{"formula": "CrZrB", "sg": "P4/nmm", "xc": "DFT-PBEsol", "second-order elastic constant C33 [GPa]": 335.0, "second-order elastic constant C44 [GPa]": 150.6, "ν_H": 0.293}
{"formula": "trinickel silicide", "sg": "I4/mmm", "case": "(100) facet, 7.0 Å film", "xc": "hybrid DFT (HSE06)", "work function Φ [eV]": 4.74}
{"formula": "Ga8N7P", "sg": "Cm", "case": "neutral N-site vacancy (site 2 of 5), 32-atom cell, from the pure elements", "xc": "DFT-PBEsol", "E_form [eV]": 2.65}
{"formula": "mitrofanovite Pt3Te4", "sg": "R-3m", "case": "Sc substituting for Pt (next to 3 Pt and 3 Te), 1 in 12", "xc": "DFT (r2SCAN)", "energy of substitution [eV]": -1.21}
{"formula": "barite-type potassium fluoborate", "case": "(100) facet, 8.6 Å film", "xc": "vdW-DF3-opt2", "electron affinity (EA) [eV]": 1.55}
{"formula": "ScPd4ZnGa2", "sg": "Immm", "xc": "DFT (LDA)", "remark": "doubtful: it includes the strain energy of another functional's geometry", "E_f [eV atom⁻¹]": -0.71}
{"formula": "fluorite-type Sn2Pt", "case": "Mg replacing Sn, 1 in 16", "xc": "MACE-MPA-0 (machine-learned potential)", "energy of substitution [eV]": -0.90}
{"formula": "Tl3Sb2AsTe6", "sg": "C2/m", "xc": "hybrid DFT (HSE06)", "reciprocal of the direction-averaged inverse hole effective mass [m_e]": 0.224, "formation energy referenced to the R-3m phases of TlAsTe2 and TlSbTe2 [meV per atom]": 4.395}
{"formula": "Ni6SrP2", "sg": "P4/mmm", "case": "neutral Ni self-interstitial, 36-atom cell", "xc": "PBEsol+DMFT", "largest screened d-shell local moment in the paramagnetic phase [Bohr magnetons]": 0.441, "max. instantaneous d moment [Bohr magnetons]": 1.042}
{"formula": "Pt2Ca", "sg": "P63/mmc", "case": "(10-10) facet, 9.3 Å film", "xc": "DFT (r2SCAN)", "average DOS within approximately ±0.2 eV of the Fermi level [states/eV per atom]": 0.709}
{"formula": "BeCdHgS3", "sg": "P3m1", "case": "(11-20) surface, 3.9 Å film", "xc": "hybrid DFT (HSE06)", "electron affinity (EA) [eV]": 3.45}
{"formula": "copper(I) chromite", "sg": "C2/m", "case": "neutral H in an interstitial position, 32-atom cell, from the pure elements", "xc": "optB88-vdW", "remark": "doubtful: it includes the strain energy of another functional's geometry", "E_form [eV]": 0.89}
{"formula": "CuYSrSeTe2", "sg": "Cmcm", "case": "Ni replacing Cu, 1 in 6", "xc": "PET-OMat-S (machine-learned potential)", "energy of substitution [eV]": 0.46}
{"formula": "Zn5AgPt4", "sg": "P4/mmm", "xc": "DFT (r2SCAN)", "average DOS within approximately ±0.4 eV of the Fermi level [states/eV per atom]": 0.231}
{"formula": "Co6V7", "sg": "R-3m", "case": "(10-11) facet, 11.9 Å film", "xc": "DFT (LDA)", "remark": "doubtful: it includes the strain energy of another functional's geometry", "surface energy σ [J m-2]": 3.50}
{"formula": "Mg3PdAu", "sg": "Cmcm", "case": "(010) surface, 7.9 Å film", "xc": "TM", "remark": "doubtful: it includes the strain energy of another functional's geometry", "surface energy σ [J m-2]": 0.92}
{"formula": "RbGaSbH", "sg": "P3m1", "xc": "DFT (LDA)", "remark": "doubtful: it includes the strain energy of another functional's geometry", "E_f [eV atom⁻¹]": -0.36}
{"formula": "Y6SbP2Se3", "sg": "P-1", "case": "Cl replacing P, 1 in 6", "xc": "MACE-MPA-0 (machine-learned potential)", "energy of substitution [eV]": 0.86}
{"formula": "Al2CuRu", "sg": "Fm-3m", "case": "Ge replacing Al, 1 in 16", "xc": "hybrid DFT (HSE06)", "energy of substitution [eV]": 1.26}
{"formula": "CrAgTe2", "sg": "R-3m", "case": "(10-10) facet, 4.5 Å film", "xc": "WC", "remark": "doubtful: it includes the strain energy of another functional's geometry", "surface energy σ [J m-2]": 0.50}
{"formula": "BiRaO2I", "sg": "Cmcm", "xc": "DFT-PBEsol", "remark": "without LO-TO splitting", "highest phonon wavenumber at q = 0 (without LO–TO splitting) [cm⁻¹]": 512}
{"formula": "barium metaniobate", "sg": "Pbam", "case": "(100) facet, 6.1 Å film", "xc": "r²SCAN+D3(BJ)-ATM", "ionization potential (IP) [eV]": 5.99}
{"formula": "AlPt9Ta2", "sg": "P4/mmm", "case": "Nb replacing Ta, 1 in 4", "xc": "DFT (r2SCAN)", "energy of substitution [eV]": 0.17}
{"formula": "Mg3Y2LuIr2Au", "sg": "Amm2", "xc": "DFT-PBEsol", "average volume per atom [Å^3/atom]": 20.3}
{"formula": "cubic barium difluoride", "sg": "Fm-3m", "case": "Lu replacing Ba, 1 in 8", "xc": "r²SCAN+D3(BJ)", "energy of substitution [eV]": 1.78}
{"formula": "InSrN", "sg": "P4/nmm", "case": "(100) facet, 3.8 Å film", "xc": "r²SCAN+D3(BJ)-ATM", "electron affinity (EA) [eV]": 1.93}
{"formula": "Mn5WTa4", "sg": "P4/mmm", "xc": "DFT (r2SCAN)", "E_f [eV atom⁻¹]": -0.06}
{"formula": "NiAuSb", "sg": "F-43m", "case": "Pt replacing Au, 1 in 8", "xc": "rev-vdW-DF2", "remark": "doubtful: it includes the strain energy of another functional's geometry", "energy of substitution [eV]": -0.19}
{"formula": "orthorhombic lanthanum yttriate", "case": "As replacing O (4-fold site), 1 in 24", "xc": "AM05", "remark": "doubtful: it includes the strain energy of another functional's geometry", "energy of substitution [eV]": 7.49}
{"formula": "CoRh4", "sg": "I4/m", "case": "(110) facet, 4.2 Å film", "xc": "DFT (r2SCAN)", "mean nearest-neighbour (NN) spacing [Å]": 2.550, "slab thickness between the outermost nuclei [Å]": 3.066, "min. internuclear distance [Å]": 2.550}
{"formula": "PdCo6", "sg": "R-3m", "xc": "DFT-PBEsol", "length of lattice vector a [Å]": 2.516, "c-axis lattice parameter [Å]": 42.69, "density ρ [g/cm³]": 9.792, "mean nearest-neighbour (NN) spacing [Å]": 2.437, "min. internuclear distance [Å]": 2.417}
{"formula": "Ni7Pd4Fe", "sg": "P2/m", "xc": "PET-OMat-S (machine-learned potential)", "average volume per atom [Å^3/atom]": 12.5}